crystal; symmetry; case; theory; remark; result; measured
bismuth(III) selenide; R-3c; Ti(Bi) center, sublattice concentration 1/12; TM; -; "net spin moment of the cell 1 μB; largest spin moment on one atom 0.788 μB"; -
In3GaSe4; R3m; -; rVV10; -; "lattice constant a 4.045 Å; lattice constant c 49.67 Å"; -
MoReS4; Cm; free-standing 2D crystal, 2L; HSE03; doubtful; ionization potential 5.06 eV; -
Ta6GeSe11; P31m; pair in the middle configuration; rVV10; -; "density of states within about 0.4 eV of the Fermi level 0.728 states/eV per atom; interaction energy of the pair (negative for attraction) -0.055 eV"; -
Ti2Hf3C3N2; R3m; neutral V(C) center (site 3 of 3), supercell size: 40 atoms; DFT (PBEsol); -; density of states within about 0.4 eV of the Fermi level 0.278 states/eV per atom; -
In5Ga3Se8; Pm; neutral Ga vacancy (site 1 of 3), 32-atom cell; r2SCAN+D3(BJ); -; "mean outward shift of the defect site's first shell of neighbours -0.526 Å; largest shift of a host atom 1.158 Å"; -
Pd3Se4; C2/m; -; DFT (PBEsol); -; "density of states within about 0.2 eV of the Fermi level 0.443 states/eV per atom; shear modulus (Hill average) 26.19 GPa; Young's modulus (Hill average) 71.91 GPa; Poisson's ratio (Hill average) 0.373; longitudinal speed of sound in a polycrystal 4.027 km/s; transverse speed of sound in a polycrystal 1.813 km/s"; -
Cd2SnSe4; I-4; Ti(Sn) center, sublattice concentration 1/5; DD-r2SCANH; -; "calculated widest gap near the Fermi level 2.364 eV; calculated gap between filled and empty levels 2.364 eV"; -
As2SSe2; C2/m; I(Se) center (3-fold site), sublattice concentration 1/12; HSE06+D3(BJ); -; "calculated widest gap near the Fermi level 0.357 eV; calculated gap between filled and empty levels 0.357 eV; net spin moment of the cell 0.996 μB; largest spin moment on one atom 0.158 μB"; "undoped As2SSe2 (amorphous): optical gap 1.62 eV (298 K, glass; edge at 15% transmission, 0.178 cm thick (absorption about 8 cm-1), optical transmission)"
NbMnIrAl; F-43m; Ga(Al) center, 25% Ga substitution; M11-L; doubtful: the average over energy may be far from the value at the Fermi level itself, and can even change the other way; density of states within about 0.4 eV of the Fermi level 0.111 states/eV per atom; -
sodium tricyanomethanide; P-1; O(N) center (site 1 of 3), sublattice concentration 1/18; DFT (PBEsol); -; "net spin moment of the cell 1 μB; largest spin moment on one atom 0.187 μB"; -
MgV2Ga4; I4/mmm; neutral v(Ga) center, supercell size: 28 atoms; DFT (r2SCAN); -; "mean outward shift of the defect site's first shell of neighbours -0.203 Å; largest shift of a host atom 2.052 Å"; -
TaFe2Pb3O9; P-3m1; neutral V(Pb) center (site 2 of 2), supercell size: 30 atoms; DFT (PBEsol); -; "density of states within about 0.4 eV of the Fermi level 0.259 states/eV per atom; spin polarisation near the Fermi level -4.10 %; net spin moment of the cell 14.76 μB; largest spin moment on one atom 2.931 μB"; -
Cr2ZnC (11-20); R-3m; thickness t = 4.2 Å; DFT (r2SCAN); -; "density of states within about 0.2 eV of the Fermi level 0.409 states/eV per atom; spin polarisation near the Fermi level 14.41 %; largest spin moment on one atom 3.381 μB"; -
CoNi5 (110); P4/mmm; thickness t = 5.2 Å; HSE12; doubtful: the run may have ended in a false, metastable or unconverged electronic or spin state; work function 4.15 eV; -
SrTiIr; P4/nmm; (100) surface, 8.6 Å film; DFT (r2SCAN); -; surface energy 1.19 J/m2; -
Ga5AlP4Sb2; Cm; -; PET-MAD-S 1.6 (machine-learned potential); -; volume 23.1 Å³/atom; -
Li14Mn2O9; P-3; -; DFT (PBEsol); -; largest spin moment on one atom 3.784 μB; -
CaH2F4; Fddd; neutral V(F) center, supercell size: 28 atoms; DFT (PBEsol); doubtful: two programs disagree under PBEsol; largest spin moment on one atom 0.279 μB; -
LN-type zinc metatitanate; -; Pd(Ti) center, sublattice concentration 1/8; CAM-B3LYP; -; "calculated widest gap near the Fermi level 6.388 eV; calculated gap between filled and empty levels 6.388 eV"; undoped ZnTiO3 (R-3): band gap 3.1 eV
V3Ir5; Amm2; -; DFT (r2SCAN); -; volume 13.7 Å³/atom; -
Hf3TiN4Se2; Cm; -; PET-OMat-S (machine-learned potential); -; formation energy -1.59 eV/atom; -
Si11C; P-4m2; neutral C interstitial, 48-atom cell; r2SCAN+D3(BJ)-ATM; -; density of states within about 0.4 eV of the Fermi level 0.098 states/eV per atom; -
Ba2Ir3O8; C2/m; -; DFT (r2SCAN); -; "lattice constant a 11.93 Å; lattice constant b 6.449 Å; lattice constant c 5.445 Å"; -
scheelite-type strontium chromate (001); -; thickness t = 6.1 Å; MACE-MPA-0 (machine-learned potential); -; surface energy 0.40 J/m2; -
calcium hexafluorozirconate; Cmme; neutral V(Ca) center, supercell size: 32 atoms; r2SCAN50; -; "calculated gap between filled and empty levels 6.429 eV; net spin moment of the cell 2 μB; largest spin moment on one atom 0.510 μB"; -
Sb12Se2Te21; R3; middle pair; MACE-MPA-0+D3(BJ) (machine-learned potential); doubtful: the cell's symmetry or starting geometry may have kept it from a lower structure; interaction energy of the pair (negative for attraction) -0.123 eV; -
MoReS3Te; Pmn21; -; MS-B86bl; -; density of states within about 0.4 eV of the Fermi level 0.580 states/eV per atom; -
Zr2SnPtSe8; P3m1; neutral V(Se) center (site 1 of 8), 36-atom supercell, referenced to the pure elements; r2SCAN+D3(BJ); -; formation energy 3.54 eV; -
Hf6CN2; P-31m; neutral C interstitial, 27-atom cell; DFT (r2SCAN); -; density of states within about 0.4 eV of the Fermi level 0.497 states/eV per atom; -
ZrSi2; C2/c; Na substituting for Zr, 1 in 10; DFT (PBEsol); -; substitution energy 3.67 eV; -
lutetium pyrosilicate; C2/m; Ba(Lu) center, sublattice concentration 1/6; r2SCAN+D3(BJ); -; "net spin moment of the cell 1 μB; largest spin moment on one atom 0.160 μB"; -